DFT results

low-density a-InGaZnO4 (ρ = 4.75 g/cm³), In atom (bonded to 5 O; 3.84 Å from the defect) at interstitial H (charge +1; as a hydroxyl; nearest metals Ga at 2.4 Å, Zn at 2.6 Å, Ga at 3.2 Å, In at 3.2 Å and Ga at 3.4 Å); r²SCAN (remark: such values missed their lab check, which had only other elements; a learned potential made the glass; includes a lasting rearrangement of the glass); quadrupole coupling constant C_Q of ¹¹⁵In 231 MHz; asymmetry parameter η of the electric field gradient tensor 0.78